N diffusion along the Σ19 (116)[1-10] symmetric tilt grain boundary in bcc Mo
functional: RPBE
remark: the same calculation in r2SCAN missed its lab check
energy of the substitutional N above the most stable state of N there: 0.82 eV
energy of the interstitial N above the most stable state of N there: 0.00 eV